| Formula | Space group | System | Method | Remark | Result |
|---|---|---|---|---|---|
| Sn₂ZrHfS₈ | P2/m | - | r²SCAN+D3(BJ) | - | mean electron mass 0.41 m_e |
| AlGa₅P₄Sb₂ | Pmm2 | point defect Ge_P (next to 4 Ga), 1 in 8 | r²SCAN+rVV10 | - | calculated widest gap near the Fermi level 0.285 eV; calculated gap between filled and empty levels 0.000 eV |
| In₃CuRh₂La₃(101̄0) surface | P6̄2m | 13.0 Å film | vdW-DF2 | doubtful | density of states within about 0.2 eV of the Fermi level 0.636 states/eV per atom |
| Bi₂BaF₁₂ | P1̄ | sheet, 2 layers | r²SCAN+D4 | - | mean electron mass 1.11 m_e |
| SnInZr(001) surface | Cmcm | 8.3 Å film | DFT-HSE06 | - | density of states within about 0.2 eV of the Fermi level 0.599 states/eV per atom |
| TaHf2S4TeSe | Cm | - | HISS | - | density of states within about 0.4 eV of the Fermi level 0.368 states/eV per atom |
| Sn₃GeO₈ | C222 | point defect V_O× (site 2 of 3), 36-atom cell | DFT-r2SCAN | - | mean outward shift of the defect site's first shell of neighbours 0.024 Å; largest shift of a host atom 0.291 Å |
| MnCrVTi | P4mm | - | DFT-PBEsol | - | density of states within about 0.4 eV of the Fermi level 1.102 states/eV per atom |
| Sr₆S₅Se | C2/m | point defect Ba_Sr (site 1 of 2), 1 in 24 | DFT-PBEsol | - | substitution energy 0.23 eV |
| NbRbI₄Cl₂ | P1̄ | - | DFT-PBEsol | - | bulk modulus 10 GPa |
| In3BiTe4 | I4/mmm | neutral Bi-on-Te antisite (next to 1 Bi and 5 In), 32-atom cell, from the pure elements | SG4 | doubtful: it includes the strain energy of another functional's geometry | defect formation energy 0.53 eV |
| FrZnAs | P63/mmc | neutral Zn vacancy, 24-atom cell | r²SCAN+D3(BJ)-ATM | - | calculated gap between filled and empty levels 0.000 eV |
| double perovskite MoCoSr₂O₆ | I4/m | - | PBEsol+DMFT | not the ground state | largest lasting moment of a d shell in the paramagnet 2.806 μB; largest instantaneous moment of a d shell 2.852 μB |
| Cu₆Pt₅Ni₃Co₂ | P1 | - | DFT-r2SCAN | - | lattice constant a 4.563 Å; lattice constant b 5.327 Å; lattice constant c 9.160 Å; density 13.54 g/cm³; mean distance to the nearest neighbour 2.508 Å; mean distance from Ni to its 12 nearest neighbours 2.608 Å |
| barium iridium trioxide | C2/c | - | TM | - | density of states within about 0.4 eV of the Fermi level 0.610 states/eV per atom |
| Sc6BiSb2Se3 | C2/m | - | DFT-r2SCAN | - | volume 23.1 Å³/atom |
| BiMgCa | - | (100) film, about 9 Å thick (on the ordered crystal's own axes) | DFT-HSE06 | - | calculated band gap 0.00 eV |
| Li₂BrI | Cm | - | r²SCAN+D3(BJ)-ATM | - | mean electron mass 0.39 m_e |
| Ca2PdH4 | I4/mmm | Rh substituting for Pd, 1 in 5 | DFT-PBEsol | doubtful: the moment doesn't fit the electron count, so bands are partly filled on this k-mesh | net spin moment of the cell 0.782 μB; largest spin moment on one atom 0.312 μB |
| Ta₂NbTi₂C₅ | R3̄m | - | r²SCAN+D3(BJ)-ATM | - | density of states within about 0.4 eV of the Fermi level 0.280 states/eV per atom |
| delafossite copper aluminum dioxide | R3̄m | point defect In_Al, 1 in 13 | DFT-HSE06 | - | calculated widest gap near the Fermi level 3.309 eV; calculated gap between filled and empty levels 3.309 eV |
| In2Ga3PAs4 | Imm2 | - | DFT-PBEsol | - | energy of formation -0.26 eV/atom |
| TiNi2Al5 | I4/mmm | neutral He interstitial, 32-atom cell, from the pure elements | DFT-PBEsol | - | defect formation energy 4.81 eV |
| β-MgMoO4 | C2/m | Sb substituting for Mo (site 2 of 2), 1 in 4 | DFT-HSE06 | doubtful: it includes the strain energy of another functional's geometry | substitution energy 6.30 eV |
| HgBeS₂(112̄0) surface | R3m | 7.5 Å film | DFT-HSE06 | - | mean distance to the nearest neighbour 2.162 Å; distance between the film's outermost nuclei 6.486 Å; shortest distance between two atoms 2.031 Å |
| WSTe | - | point defect In_W (6-fold site) in a sheet, 1 in 12 | DFT-HSE06 | doubtful | calculated widest gap near the Fermi level 0.561 eV; calculated gap between filled and empty levels 0.561 eV |
| SnNb₁₄Ta | P4/mmm | point defect Ta_Nb× (site 2 of 5), 32-atom cell, from the pure elements | DFT-HSE06 | doubtful: it includes the strain energy of another functional's geometry | defect formation energy 0.07 eV |
| IrCr₅(110) surface | P4/mmm | 4.0 Å film | PBEsol+SOC | doubtful | density of states within about 0.2 eV of the Fermi level 1.133 states/eV per atom; largest spin moment on one atom 1.594 μB; largest orbital moment on one atom, in size 0.096 μB |
| Sn₅As₄P | I4/mmm | - | DFT-r2SCAN | - | lattice constant a 4.037 Å; lattice constant c 28.63 Å; density 6.576 g/cm³; mean distance to the nearest neighbour 2.829 Å; shortest distance between two atoms 2.779 Å |
| Fr₂GeAs₂ | Ibam | - | DFT-PBEsol | - | calculated smallest direct gap 0.911 eV |
| Sc₂Sb(101) surface | P4/nmm | 3.7 Å film | DFT-r2SCAN | - | work function 2.30 eV |
| NbK₃O₂S₂ | Fmm2 | - | SCAN | doubtful: it includes the strain energy of another functional's geometry | energy of formation -1.98 eV/atom |